First-principles data

With SevenNet-0 (machine-learned potential), we obtain for Cd4Zn2Se5Te (space group P3m1) (at 0.5 GPa) a lowest zone-centre optic mode frequency (negative when imaginary) of 20.94 cm-1.
With MACE-MPA-0 (machine-learned potential), we obtain for In3BN3P (space group P3m1) (+2% biaxial strain in the (11-20) plane, other dimensions held) a lowest zone-centre optic mode frequency (negative when imaginary) of 50.29 cm-1.
With hybrid DFT (HSE06), we obtain for ZnV2Ga4 (space group I4/mmm) a lowest zone-centre optic mode frequency (negative when imaginary) of -39.05 cm-1.
Calculations on TaCo2Ga (space group Fm-3m) (-2.4% biaxial strain in the (001) plane) with DFT (PBEsol) yield a lowest zone-centre optic mode frequency (negative when imaginary) of 170.0 cm-1.
With DFT (r2SCAN), we obtain for KSrBiI6 (space group P312) a lowest zone-centre optic mode frequency (negative when imaginary) of 11.87 cm-1, a relative permittivity ε_r (electronic contribution, averaged over directions) of 3.710, a mean long-wavelength refractive index of 1.926 and a Δn (n_e − n_o) of -0.087.
Calculations on MgCdZn3S5 (space group R3m) (+1% biaxial strain in the (0001) plane) with DFT (r2SCAN) yield a lowest zone-centre optic mode frequency (negative when imaginary) of 35.65 cm-1, a relative permittivity ε_r (electronic contribution, averaged over directions) of 5.072, a mean long-wavelength refractive index of 2.252 and a Δn (n_e − n_o) of -0.025.
With Stillinger-Weber (force field), we obtain for CdZn5S4Se2 (space group P3m1) a lowest zone-centre optic mode frequency (negative when imaginary) of 39.56 cm-1.
With DFT (PBEsol), we obtain for BaTiO3 (space group Amm2) (+3% shear strain between [010] and [001]) a lowest zone-centre optic mode frequency (negative when imaginary) of -78.48 cm-1, a relative permittivity ε_r (electronic contribution, averaged over directions) of 6.082 and a mean long-wavelength refractive index of 2.466. When unstrained BaTiO3 (P4mm) is measured, the electronic permittivity is 5.8 (from n squared). When unstrained BaTiO3 (orthorhombic, Amm2) is measured, the refractive index is 2.395 (at 589 nm, least principal value).
With HSE06+D3(BJ), we obtain for InAlO3 (space group Cmc21) a lowest zone-centre optic mode frequency (negative when imaginary) of 81.66 cm-1.
With DFT (r2SCAN), we obtain for Ti2Pt (space group I4/mmm) a lowest zone-centre optic mode frequency (negative when imaginary) of 142.7 cm-1.
Calculations on H5NCl2 (space group Imm2) (at 8 GPa) with r2SCAN+D3(BJ) yield a lowest zone-centre optic mode frequency (negative when imaginary) of 150.5 cm-1.
With DFT (r2SCAN), we obtain for CsAgHfF6 (space group P312) (+2.25% shear strain between [1-100] and [11-20]) a lowest zone-centre optic mode frequency (negative when imaginary) of 19.27 cm-1.
With MACE-MPA-0 (machine-learned potential), we obtain for Ti2V3Ni (space group R-3m) a lowest zone-centre optic mode frequency (negative when imaginary) of 86.17 cm-1.
With DFT (PBEsol), we obtain for SrOs2O6 (space group P-31m) (+1.5% biaxial strain in the (0001) plane, other dimensions held) a lowest zone-centre optic mode frequency (negative when imaginary) of 102.6 cm-1.
With DFT (r2SCAN), we obtain for In5AlAs2Sb4 (space group P3m1) (+2% biaxial strain in the (0001) plane, other dimensions held) a lowest zone-centre optic mode frequency (negative when imaginary) of 25.33 cm-1.
Calculations on In4Al4NAs7 (space group R3m) (at 3 GPa) with DFT (r2SCAN) yield a lowest zone-centre optic mode frequency (negative when imaginary) of 26.46 cm-1.